DFT results

Calculations on a Mg-on-Ga substitution in beta-Ga2O3 (C2/m) (Wyckoff letter i, multiplicity 4, bonded to 6 O, mean bond length 2.00 Å) with r2SCAN with HSE06 band edges (remark: this method missed its lab check) yield a most positive stable charge of 1 e.
With DD-RSH-CAM, we obtain for an I-on-Te substitution in zinc-blende CdTe (F-43m) (remark: this method missed its lab check) a most positive stable charge of 1 e and a lower limit of the stable charge states of 0.00 e.
Calculations on a B interstitial in cubic ordered Ga0.75Al0.25P (P-43m) (alloy with ordered site occupancies) with r2SCAN with HSE06 band edges (remark: a lower state may be missing; a charge may not be stable; a further charge may be stable) yield a most positive stable charge of 3 e.
Calculations on a Pd interstitial in rhombohedral perovskite LaAlO3 with HSE06 (remark: a lower state may be missing; a further charge may be stable; this method missed its lab check) yield a most positive stable charge of 2 e and a lower limit of the stable charge states of 0.00 e.
Calculations on a Cr interstitial in cubic ordered Mg0.25Zn0.75Se (P-43m) (alloy with ordered site occupancies) with HSE06 (remark: a lower state may be missing; a further charge may be stable; this method missed its lab check) yield a most positive stable charge of 2 e and a lower limit of the stable charge states of 0.00 e.
With DD-RSH-CAM, we obtain for a Te-on-As substitution in luzonite Ga0.75Al0.25As (alloy with ordered site occupancies) (remark: this method missed its lab check) a most positive stable charge of 1 e and a lower limit of the stable charge states of 0.00 e.
With DD-RSH-CAM, we obtain for C on Zr's site in ZrSiO4 (I41/amd) (remark: the carriers may be the host's own; a charge may not be stable; a further charge may be stable) a most positive stable charge of 4 e.
With r2SCAN with HSE06 band edges, we obtain for a Br-on-O substitution in B-Nb2O5 (occupying 4e with 2 Nb neighbours at an average 1.93 Å) (remark: a further charge may be stable; this method missed its lab check) a most positive stable charge of 7 e and a lower limit of the stable charge states of 0.00 e.
With DD-RSH-CAM, we obtain for a Li interstitial in zinc-blende InSb (remark: a lower state may be missing; this method missed its lab check) a most positive stable charge of 1 e and a lower limit of the stable charge states of 0.00 e.
Calculations on Er on Te's site in α-TeO2 (P41212) with DD-RSH-CAM (remark: a further charge may be stable; this method missed its lab check) yield a most positive stable charge of 3 e and a lower limit of the stable charge states of -1 e.
Calculations on a Rh-on-Ce substitution in fluorite CeO2 with r2SCAN with HSE06 band edges (remark: a charge may not be stable; a further charge may be stable) yield a most positive stable charge of 7 e.
Calculations on a Ba-on-Si substitution in orthorhombic Si2CN4 (Aea2) with r2SCAN with HSE06 band edges (remark: a further charge may be stable) yield a most positive stable charge of 0.00 e and a lower limit of the stable charge states of -2 e.